Within RPA@PBEsol//r²SCAN+rVV10, SiCl<sub>4</sub> on alpha-cristobalite SiO<sub>2</sub>(101) bearing 4.9 surface Cl per nm² (coverage 0.61 per nm², intact) (remark: not checked against measurements) is found to have an energy of adsorption, negative when adsorption is favorable of -0.25 eV.